hexagonal CuNi2Pt [P-6m2]
functional: DFT-LDA
remark: doubtful: it includes the strain energy of another functional's geometry
formation energy per atom: 0.1 eV/atom

monoclinic HfMg2O6Si [Cc]
functional: r2SCAN meta-GGA
remark: doubtful: it includes the strain energy of another functional's geometry
formation energy per atom: -3.2 eV/atom